Simulation summary

gaseous Mo(CO)2(PF3)⁺, doublet, cation of: dicarbonyl(trifluorophosphine)molybdenum by B2GP-PLYP-D3(BJ)//ωB97X-D3(BJ) => electronic energy of the quartet relative to the doublet 0.37 eV
gaseous Sb(SiMe3)⁺, doublet, rearranged, cation of: (trimethylsilyl)antimony by B2GP-PLYP-D3(BJ)//ωB97X-D3(BJ) => electronic energy of the quartet relative to the doublet 0.18 eV
gaseous Ru(tBu-dad)⁻, doublet, anion of: (1,4-di-tert-butyl-1,4-diazabutadiene)ruthenium by r²SCAN-D4//ωB97X-D3(BJ) => electronic energy of the quartet relative to the doublet 0.30 eV
gaseous Ru(NMe2)2⁺, doublet, cation of: bis(dimethylamido)ruthenium by ωB97M-V//ωB97X-D3(BJ) => electronic energy of the quartet relative to the doublet 0.24 eV
gaseous Mo(PhEt)⁻, doublet, anion of: (ethylbenzene)molybdenum by B2GP-PLYP-D3(BJ)//ωB97X-D3(BJ) => electronic energy of the quartet relative to the doublet 0.50 eV
gaseous RuBr4⁺, doublet, cation of: ruthenium tetrabromide by B2GP-PLYP-D3(BJ)//ωB97X-D3(BJ) => electronic energy of the quartet relative to the doublet 0.43 eV
gaseous Ru(C4H6)⁻, doublet, anion of: (butadiene)ruthenium by B2GP-PLYP-D3(BJ)//ωB97X-D3(BJ) => electronic energy of the quartet relative to the doublet 0.47 eV
gaseous Nb(OMe)3⁻, doublet, anion of: trimethoxoniobium by ωB97M-V//ωB97X-D3(BJ) => electronic energy of the quartet relative to the doublet 0.22 eV
gaseous RhOF⁺, doublet, cation of: fluorooxorhodium by r²SCAN-D4//ωB97X-D3(BJ) => electronic energy of the quartet relative to the doublet 0.27 eV
gaseous TiHF⁻, doublet, anion of: fluorohydridotitanium by ωB97M-V//ωB97X-D3(BJ) (remark: a ground state's spin is unsure; spin-contaminated) => electronic energy of the quartet relative to the doublet 0.13 eV
gaseous MoO(OMe)2⁻, doublet, anion of: dimethoxooxomolybdenum by PBE0-D3(BJ)//ωB97X-D3(BJ) => electronic energy of the quartet relative to the doublet 0.19 eV
gaseous FeCl2(CO)4⁺, doublet, cation of: tetracarbonyldichloroiron by ωB97M-V//ωB97X-D3(BJ) => electronic energy of the quartet relative to the doublet 0.27 eV, electronic energy of the sextet relative to the doublet 0.31 eV
gaseous FeBr(CO)3, name: bromotricarbonyliron by PBE0-D3(BJ)//ωB97X-D3(BJ) (remark: a ground state's spin is unsure) => electronic energy of the quartet relative to the doublet 0.06 eV
gaseous RhH⁻, doublet, anion of: rhodium monohydride by r²SCAN-D4//ωB97X-D3(BJ) => electronic energy of the quartet relative to the doublet 0.61 eV
gaseous HfCpCl⁻, doublet, anion of: chloro(cyclopentadienyl)hafnium by PBE0-D3(BJ)//ωB97X-D3(BJ) => electronic energy of the quartet relative to the doublet 0.11 eV
gaseous Co(SiH3)(CO)⁺, doublet, cation of: carbonyl(silyl)cobalt by B2GP-PLYP-D3(BJ)//ωB97X-D3(BJ) => electronic energy of the quartet relative to the doublet 0.25 eV